First-principles data

Al$_{3}$As$_{3}$MnSeSi$_{2}$ in R3m, rhombohedral; HSE06; net magnetic moment μ 0.00 μ_B/atom
FeCo3B4 in Pmn21; r²SCAN; net magnetic moment μ 0.00 μ_B/atom
BaCdTe2 in P21/c; HSE06; net magnetic moment μ 0.00 μ_B/atom
Mn5FeAs4 in C2/m; r²SCAN; net magnetic moment μ 0.00 μ_B/atom
GePbSeTe in Pmn2$_{1}$, orthorhombic; r2SCAN+rVV10; net magnetic moment μ 0.00 μ_B/atom
BLaPt$_{2}$ in P6$_{2}$22, hexagonal; r²SCAN; net magnetic moment μ 0.00 μ_B/atom
AuInZr in F$\bar{4}$3m, cubic; HSEsol; net magnetic moment μ 0.00 μ_B/atom
MgNbO$_{3}$ in R3c, rhombohedral; HSE06; net magnetic moment μ 0.20 μ_B/atom